1. Al6ZnRu5 [Immm]: DFT-r2SCAN volumetric mass density 7.57 g cm⁻³, energy relative to the most stable decomposition products -24 meV per atom, cohesive energy per atom 5.25 eV/atom, DOS at the Fermi level 0.22 per eV per atom
2. KCa4Hg2TlC16 [P-3m1]: r²SCAN+rVV10 volumetric mass density 4.44 g cm⁻³, energy relative to the most stable decomposition products 47 meV per atom, cohesive energy per atom 5.86 eV/atom, DOS at the Fermi level 0.24 per eV per atom
3. In7AsP6 [Cmc2_1]: r²SCAN+rVV10 volumetric mass density 4.88 g cm⁻³, energy relative to the most stable decomposition products 7 meV per atom, cohesive energy per atom 3.41 eV/atom
4. Nb2CN [I41/amd]: DFT-r2SCAN volumetric mass density 7.97 g cm⁻³, energy relative to the most stable decomposition products 90 meV per atom, cohesive energy per atom 7.20 eV/atom, DOS at the Fermi level 0.43 per eV per atom
5. PtCoO2 [R-3m]: r²SCAN+U volumetric mass density 11.57 g cm⁻³, energy relative to the most stable decomposition products -45 meV per atom, DOS at the Fermi level 0.09 per eV per atom
6. MoCo2N3 [Imm2]: DFT-r2SCAN volumetric mass density 6.44 g cm⁻³, energy relative to the most stable decomposition products 101 meV per atom, cohesive energy per atom 5.05 eV/atom, DOS at the Fermi level 0.36 per eV per atom
7. PbPd2La2 [P4/mbm]: DFT-r2SCAN volumetric mass density 9.16 g cm⁻³, energy relative to the most stable decomposition products -41 meV per atom, cohesive energy per atom 4.68 eV/atom, DOS at the Fermi level 0.52 per eV per atom
8. MnFe6Co4Al [P4/nmm]: DFT-r2SCAN volumetric mass density 7.85 g cm⁻³, energy relative to the most stable decomposition products 17 meV per atom, cohesive energy per atom 4.69 eV/atom, DOS at the Fermi level 0.40 per eV per atom